Calculated properties

Compound	Symmetry	Case	Method	Remark	Result	observed
hexagonal BaAlSn	P-6m2, #187	-	DFT (PBEsol)	-	density of states within about 0.2 eV of the Fermi level 0.519 states/eV per atom; mean Fermi velocity 4.869 10⁵ m/s	-
cubic Al3Ge	Fm-3m, #225	-	WC	doubtful: the k-mesh, or the interpolation on it, may be too coarse	density of states within about 0.2 eV of the Fermi level 0.375 states/eV per atom; mean Fermi velocity 12.62 10⁵ m/s	-
VTaMoRu	P4mm	-	TPSS	-	density of states within about 0.2 eV of the Fermi level 0.430 states/eV per atom; mean Fermi velocity 3.807 10⁵ m/s	-
cubic W6SiAs	Pm-3, #200	-	HSEsol	-	density of states within about 0.2 eV of the Fermi level 0.390 states/eV per atom	-
monoclinic La4PAsBiSb	P2/m, #10	-	HSE06 hybrid DFT	-	density of states within about 0.2 eV of the Fermi level 0.071 states/eV per atom; shear modulus (Hill average) 37.93 GPa; Young's modulus (Hill average) 94.67 GPa; Poisson's ratio (Hill average) 0.248; longitudinal speed of sound in a polycrystal 4.186 km/s; transverse speed of sound in a polycrystal 2.424 km/s	-
orthorhombic TaMo2	Cmcm, #63	-	HSE06 hybrid DFT	-	density of states within about 0.2 eV of the Fermi level 0.436 states/eV per atom	-
Nb5Cr	Cmmm	-	HSE06 hybrid DFT	-	density of states within about 0.2 eV of the Fermi level 0.965 states/eV per atom	-
monoclinic Ba2N2Br	C2/c, #15	uniaxial strain ∥ [100]: -1.6%	HSE06 hybrid DFT	-	density of states within about 0.2 eV of the Fermi level 0.160 states/eV per atom; energy relative to the unstrained cell 0.949 meV/atom; uniaxial stress, positive in tension -0.773 GPa	-
TiCr2	Fd-3m	+3% biaxial strain in the (001) plane	DFT-LDA	-	density of states within about 0.2 eV of the Fermi level 0.575 states/eV per atom; energy relative to the unstrained cell 19.57 meV/atom; mean in-plane stress, positive in tension 7.720 GPa	-
tetragonal YScAg	I4mm, #107	-	HSE06 hybrid DFT	-	density of states within about 0.2 eV of the Fermi level 0.817 states/eV per atom; mean Fermi velocity 3.049 10⁵ m/s	-
trigonal Pd2AuSbSn	P3m1, #156	-	optB88-vdW	-	density of states within about 0.2 eV of the Fermi level 0.424 states/eV per atom	-
Ru2RhNi	P2/m	-	HSE06 hybrid DFT	doubtful: the average over energy may be far from the value at the Fermi level itself, and can even change the other way	density of states within about 0.2 eV of the Fermi level 0.868 states/eV per atom	-
orthorhombic Hf2MoN3	Immm, #71	-	r2SCAN+SOC	-	density of states within about 0.2 eV of the Fermi level 0.345 states/eV per atom	-
orthorhombic LaMg	Imma, #74	-	optB88-vdW	-	density of states within about 0.2 eV of the Fermi level 0.864 states/eV per atom; mean Fermi velocity 3.566 10⁵ m/s	-
tetragonal Ti2Rh	I4/mmm, #139	-	SG4	doubtful: the average over energy may be far from the value at the Fermi level itself, and can even change the other way	density of states within about 0.2 eV of the Fermi level 0.473 states/eV per atom	-
tetragonal MgAgCu	P4/nmm, #129	-	WC	-	density of states within about 0.2 eV of the Fermi level 0.312 states/eV per atom	-
monoclinic ZrTiSe4	P2/m, #10	uniaxial strain ∥ [010]: -2%	rVV10	-	density of states within about 0.2 eV of the Fermi level 0.216 states/eV per atom; energy relative to the unstrained cell 2.905 meV/atom; uniaxial stress, positive in tension -1.938 GPa	-
rhombohedral Sn2AsSe	R-3m, #166	-	DFT-LDA	-	density of states within about 0.2 eV of the Fermi level 0.566 states/eV per atom; mean Fermi velocity 6.814 10⁵ m/s	-
monoclinic CuSn	P2_1/m, #11	-	r2SCAN meta-GGA	-	density of states within about 0.2 eV of the Fermi level 0.321 states/eV per atom; mean Fermi velocity 10.96 10⁵ m/s	-
Mn2N	P63/mmc	-	DFT-LDA	-	density of states within about 0.2 eV of the Fermi level 0.833 states/eV per atom	-
kotulskite (PdTe)	P63/mmc	-2.25% uniaxial strain along [0001]	v2-sregTM	-	density of states within about 0.2 eV of the Fermi level 0.524 states/eV per atom; mean Fermi velocity 5.711 10⁵ m/s	-
cubic perovskite SrFeO3	Pm-3m	-	LDA (VWN)	-	density of states within about 0.2 eV of the Fermi level 0.230 states/eV per atom; spin polarisation near the Fermi level -31.09 %; largest spin moment on one atom 2.708 μB	ordered moment 2.7 μB (cubic perovskite, for Fe, spiral order, near-stoichiometric oxygen)
Cu2In	Cmcm	+0.5% biaxial strain in the (001) plane	HSE06 hybrid DFT	-	density of states within about 0.2 eV of the Fermi level 0.229 states/eV per atom; energy relative to the unstrained cell 0.246 meV/atom; mean in-plane stress, positive in tension 0.425 GPa	-
orthorhombic CaLiAuAl	Cmc2_1, #36	lattice parameters set to CaMgAuAl values	r2SCAN+SOC	-	density of states within about 0.2 eV of the Fermi level 0.420 states/eV per atom	-
trigonal InSnSb	P3m1, #156	uniaxial strain ∥ [0001]: +0.75%	DFT-LDA	-	density of states within about 0.2 eV of the Fermi level 0.394 states/eV per atom; mean Fermi velocity 9.061 10⁵ m/s; energy relative to the unstrained cell 0.381 meV/atom; uniaxial stress, positive in tension 0.228 GPa	-
rhombohedral Y2FeZnO6	R-3, #148	lattice parameters set to La2FeZnO6 values	mBEEF	-	density of states within about 0.2 eV of the Fermi level 0.770 states/eV per atom; spin polarisation near the Fermi level -48.79 %; largest spin moment on one atom 2.711 μB	-
orthorhombic HfNbMo	Imma, #74	-	r2SCAN meta-GGA	-	density of states within about 0.2 eV of the Fermi level 0.974 states/eV per atom; Drude plasma energy (mean over directions) 4.718 eV; resistivity times mean free path, ρλ (mean over directions) 10.10 10⁻¹⁶ Ω m²	-
tetragonal ZrMn2	I4/mmm, #139	lattice parameters set to VMn2 values	HSE06 hybrid DFT	-	density of states within about 0.2 eV of the Fermi level 0.359 states/eV per atom; mean Fermi velocity 5.236 10⁵ m/s	-
hexagonal Hf2GaN	P6_3/mmc, #194	-	r2SCAN meta-GGA	-	density of states within about 0.2 eV of the Fermi level 0.288 states/eV per atom	-
monoclinic Lu4PAsBiSb	P2/m, #10	lattice parameters set to Sc4PAsBiSb values	r2SCAN+SOC	-	density of states within about 0.2 eV of the Fermi level 0.163 states/eV per atom	-
B8 aluminium arsenide	-	-	AM05	-	density of states within about 0.2 eV of the Fermi level 0.199 states/eV per atom; mean Fermi velocity 6.821 10⁵ m/s	-
tetragonal Ta2W2Mo	I4mm, #107	-	v2-sregTM	-	density of states within about 0.2 eV of the Fermi level 0.512 states/eV per atom	-